{"formula": "Heusler HfPd2Sn", "sg": "Fm-3m", "xc": "DFT (r2SCAN)", "volume [Å³/atom]": 17.6}